Simulation summary

Calculations on Ta6Nb6Pd3Pt (R3) with DFT (PBEsol) yield a ΔE$_f$ of -0.24 eV atom⁻¹. Calculations on β-Al2TiO5 (Cmcm) with MS2 yield a calculated max. energy gap near E$_F$ of 3.529 eV and a calculated gap between the highest occupied and lowest unoccupied levels of 3.529 eV. With SOGGA, we obtain for As substituting for Se (site 1 of 2) in Mg3Se2Te (Cc) (1 in 16) a net μ$_{spin}$ per cell of 1 μB and a maximum local spin moment of 0.273 μB. With SevenNet-l3i5 (machine-learned potential), we obtain for LiVF$_4$(010) (Cmmm, No. 65) (10.0 Å film) a surface energy of 0.10 J m⁻². Calculations on Sc$_4$Ag$_2$ZnCd (C2/m, No. 12) with PET-OMat-S (machine-learned potential) yield a K$_0$ of 73 GPa. Calculations on Ti$_5$Te$_4$(110) (I4/m, No. 87) (14.3 Å film) with DFT (PBEsol) yield a surface energy of 0.52 J m⁻². With BEEF-vdW, we obtain for Au$_2$CuIn$_2$Sn (P$\bar{4}$m2, No. 115) an electronic density of states near the Fermi level (within about 0.4 eV) of 0.370 states/eV per atom. With DFT (r2SCAN), we obtain for Pt$_3$Zn$_2$O$_8$ (C2/m, No. 12) (remark: doubtful) a ΔE$_f$ of -0.93 eV atom⁻¹. With DFT (PBEsol), we obtain for P substituting for S in BaAg2SiSTe3 (P1) (1 in 4) a unit-cell edge length a of 6.411 angstrom, a lattice constant b of 6.705 angstrom, a lattice parameter c of 6.818 angstrom, a d$_{avg}$ (doped site to nearest atom) of 2.168 angstrom and a ΔV/V (per-atom volumes) of 0.302 %. With DFT (PBEsol), we obtain for Ga$_5$N$_3$Se$_2$S (Pmm2, No. 25) a Ga$_5$N$_3$Se$_3$–Ga$_5$N$_3$S$_3$ mixing energy (Pmm2 endmembers as reference) of 15.68 meV per atom. With PET-OMAD-S (machine-learned potential), we obtain for a neutral Ir interstitial in YIr6Ge3Si (P-6m2) (33-atom cell, from the pure elements) a formation enthalpy of 3.90 eV. With SCAN0, we obtain for Sb$_2$STe$_2$ (P2/m, No. 10) (remark: doubtful) a calculated E$_g$ of 0.80 eV. With TM, we obtain for Ti$_4$C$_3$S (P6$_3$/mmc, No. 194) an electronic density of states near the Fermi level (within about 0.4 eV) of 0.278 states/eV per atom. With DFT (r2SCAN), we obtain for Nb$_3$C$_2$ (R$\bar{3}$c, No. 167) an electronic density of states near the Fermi level (within about 0.2 eV) of 0.506 states/eV per atom. With SOGGA, we obtain for CaCuAuSiSe4 (C2) (remark: doubtful: the cell and its end members may not have kept one structure) a CaAu$_2$SiSe$_4$–CaCu$_2$SiSe$_4$ mixing energy (I222 endmembers as reference) of 2.869 meV per atom. Calculations on Ta$_{12}$Cr (R$\bar{3}$m, No. 166) with hybrid DFT (HSE06) yield a calculated E$_g$ of 0.00 eV.